crystal; symmetry; case; method; remark; result
alpha-Al2O3; -; Cr(Al) defect, charge 0, spin 3/2, about C3 symmetry, nucleus: Al with 6 O at 1.85 to 1.98 Å, 3.53 Å from the atom with the most spin, mean of 3 alike; DD-PBE0 on HSE06 geometries; -; "quadrupole coupling constant CQ(²⁷Al) 2.27 MHz; ∫(ρ↑ − ρ↓) dV over the atom's Voronoi cell 0.002 electrons"
wurtzite AlN; P63mc; H(i)–Va(N) pair, charge +1, spin 1/2, about C1 symmetry, nucleus: Al with 4 N at 1.88 to 1.90 Å, 3.02 Å from the atom with the most spin; HSE06 hybrid DFT; this charge is never the stable one; "quadrupole coupling constant CQ(²⁷Al) -1.97 MHz; electric field gradient asymmetry parameter 0.78; ∫(ρ↑ − ρ↓) dV over the atom's Voronoi cell 0.006 electrons; local s-channel spin population (PAW-sphere projection) 0.002 electrons; atomic p spin population ρp (PAW sphere) 0.002 electrons; d contribution to the site's PAW-sphere spin magnetisation 0.001 electrons"